Simulation summary

Compound, Space group, System, Functional, Remark, ΔHf [eV atom⁻¹]
HfN3W2, P-3m1, -, DFT (PBE), -, -0.44
Pb3Ge5, C222, -, DFT (PBEsol), -, 0.19
Al2LaO6Y, I-42m, -, revTPSS, -, -3.39
Al2O6ScY, P-3m1, -, MACE-MPA-0 (machine-learned potential), -, -3.38
Ti2NbVS8, Pmmm, -, DFT (PBE), -, -0.98
La2Mn2O3Se2, I4/mmm, spins ferromagnetic, DFT (PBEsol), doubtful: it includes the strain energy of another functional's geometry, -2.10
C2SiTa, P3m1, -, PET-OMAD-S (machine-learned potential), -, 0.07
AlGa2N3, P3m1, "P3m1 ordering, 17% unlike pairs", DFT (PBEsol), -, -0.92
S4SeSn5, Immm, -, DFT-LDA, -, -0.46
TiCoGe, P-62m, -, DFT (PBE), doubtful: it includes the strain energy of another functional's geometry, -0.55
TiMoCo4, F-43m, -, DFT (PBEsol), -, -0.14
Ca2CoPd2Sb4, I4/mmm, -, DFT (PBE), -, -0.61